Calculated properties

C12H16NiO2S8 in #2 (at p = 4 GPa) was studied in OFR2, where its mean electron effective mass equals 1.70 electron masses.

CrPtPd6 in P4/mmm was studied in LDA, where its density of states within about 0.2 eV of the Fermi level equals 1.481 states/eV per atom, its spin polarisation near the Fermi level equals 39.03 % and its largest spin moment on one atom equals 2.592 μB.